{"compound": "CuAl2", "space_group": "I4/mcm", "system": "Mn-C pair (Mn on Cu's site and interstitial C), θ phase structure, 96-site supercell", "method": "r2SCAN", "Mn–C separation in the most stable configuration found [Å]": 2.15}
{"compound": "amorphous In-Ga-Zn-O (In:Ga:Zn = 2:3:1)", "system": "O atom (of those within 4 Å) whose 1s level changes most at interstitial H (charge -1)", "method": "HSE06 ΔSCF on r2SCAN geometries", "remark": "not checked against measurements; a learned potential made the glass; without the cell's charged background, about 0.2 eV higher per unit of positive charge; some sites aren't minima in HSE06; some sites include a lasting rearrangement of the glass; most sites probably have a lower form", "mean O 1s core-level binding-energy shift over the 3 sites bonded to 1 In, 1 Ga and 1 Zn (relative to the O mean in the defect-free film) [eV]": -0.64}